Calculated properties

ZrTi3Si2Ge2 (space group Pm)
functional: r2SCAN
density of states within about 0.2 eV of the Fermi level: 0.289 states/eV per atom